Crystal	Symmetry	System	Theory	Remark	Result
Nb2ZnC	P6_3/mmc	+2% biaxial strain in the (10-10) plane	PBEsol+DMFT	-	largest paramagnetic-state d-shell local moment at long times 0.067 μB; max. instantaneous d moment 1.710 μB; ratio of the quasiparticle effective mass to the band mass 1.091
Sr3PBr3	Pm-3m	-	r2SCAN meta-GGA	-	atomic volume 34.0 Å³ per atom
V4NiPd	Cmmm	-	WC	doubtful: it includes the strain energy of another functional's geometry	formation energy per atom -0.15 eV per atom
K3Sc3Te5Se	Cm	-	DFT (PBEsol)	-	atomic volume 30.3 Å³ per atom
SiAsS	P-1	+1.2% uniaxial strain along [100]	HSE06+D3	-	wavenumber of the lowest-lying optical phonon at the Brillouin zone centre (negative if imaginary) 112.9 cm⁻¹
IrCu4Al5	P4/m	-	OFR2	-	formation energy per atom -0.36 eV per atom
K2GeBr4	C2/m	on the lattice of K2SnBr4	HSE06 hybrid DFT	-	theoretical band gap 3.08 eV
MgPo	F-43m	-	HSE06 hybrid DFT	-	elastic stiffness coefficient c44 15.64 GPa; ν_VRH 0.341; longitudinal wave velocity of the polycrystalline aggregate 2.989 km s⁻¹; transverse elastic wave velocity in the polycrystal 1.467 km s⁻¹; θD^el 147.4 K